Calculations on the reaction [C4H9S]* + Ru(tmm)(CO)3 → [C4H9S]Ru(tmm)(CO)2* + CO (Ru(tmm)(CO)3 = tricarbonyl(trimethylenemethane)ruthenium) at a full inhibitor layer of butanethiol (bound by BuSH + F* → C4H9S* + HF; 4.2 per nm²) on fluorine-functionalized amorphous HfO2 at a coverage of 6.7 F/nm² (surface cell area 1.19 nm², p = 10 Pa) with transition-state theory on r2SCAN+rVV10 (remark: not checked against measurements; an unconfirmed saddle; one patch of a glass that a learned potential made; the slab has a lower form; with estimated vibrations) yield a log10 of the net rate per site in s⁻¹, ignoring competing reactions (150 °C) of -21.2, a log10 of the net rate per site in s⁻¹, ignoring competing reactions (250 °C) of -17.3 and a log10 of the net rate per site in s⁻¹, ignoring competing reactions (350 °C) of -14.7.